DFT results

Task: estimate the rev-vdW-DF2 result for Zn5HgSe6 [P1] (remark: doubtful: the cell and its end members may not have kept one structure).
Answer: mixing energy relative to HgSe and ZnSe in the P3221 structure 18.18 meV atom⁻¹